Calculated properties

the reaction Ru(EtCp)(dmpd)* + O* → Ru(cyclo[C(CH2CH3)CCHCHCH])(dmpd)* + OH* on Ru(10-15), dmpd: 2,4-dimethylpentadienyl by harmonic transition-state theory on r²SCAN+rVV10//rev-vdW-DF2 (remark: the same calculation in rev-vdW-DF2 missed its lab check on barriers; an adsorbate's ring lies on the surface, and has nearly left its metal; the barrier may be far too high, as the path may not begin at the reactant's lowest pose) => log10 of the reverse rate constant in s⁻¹ at 300 °C, per site at unit coverages -11.0